Simulation summary

According to ωB97X-D3(BJ), gaseous ReMe3⁺ (quartet, cation of: trimethylrhenium) has a Re(center)–C(ligand) distance of 2.019 angstrom and a C–Re–C valence angle of 111 degrees.
At the ωB97X-D3(BJ) level, the gas-phase ligand exchange ReF6 + Al(CH3)3 → Re(CH3)F5 + Al(CH3)2F shows a d(Re–C) of the new bond in the first product of 2.08 angstrom, a Mayer bond order of the new Re-C bond in the first product of 1.08, a Hirshfeld charge of Re in the first product of 0.84 e, a new Al–F bond length in the second product of 1.67 angstrom, a MBO of the newly formed Al–F bond in product 2 of 1.06 and a Hirshfeld charge on Al in the second product of 0.65 e.